| Crystal | Space group | Method | Remark | Enthalpy of formation [eV atom⁻¹] |
|---|---|---|---|---|
| Mg8LaAg4 | I4/mmm | MS-B86bl | doubtful: it includes the strain energy of another functional's geometry | -0.24 |
| ordered Sr0.5Ca0.5Pt3Ga2 | P6/mmm, no. 191 | HSE06 hybrid DFT | - | -1.02 |
| Ba2Ru3O10 | C2/m, no. 12 | GAM | doubtful: it includes the strain energy of another functional's geometry | -1.14 |
| Nb2Mo2CN3 | P2/m, no. 10 | GGA-PBEsol | - | -0.80 |
| ordered LiTa1.75Nb1.25O8 | P1, no. 1 | GGA-PBEsol | - | -2.78 |
| Rb2CaSn2Se4 | C2/m, no. 12 | SevenNet-0 (machine-learned potential) | - | -1.08 |
| Hf8Ni4As3P | Cm | r2SCAN meta-GGA | - | -0.90 |
| Ni3In4 | C2/m, no. 12 | BLYP | doubtful: it includes the strain energy of another functional's geometry | 0.04 |
| K2RbAg3O6 | P2/m, no. 10 | GGA-PBEsol | - | -0.74 |
| Ti3HfCN3 | Amm2 | r2SCAN meta-GGA | - | -1.72 |
| ordered Hf1.5Ti0.5Pd | P4mm, no. 99 | HSE06 hybrid DFT | doubtful: it includes the strain energy of another functional's geometry | -0.54 |
| ordered Cd0.75Hg0.25Se | Pmn21, no. 31 | GGA-PBEsol | - | -0.47 |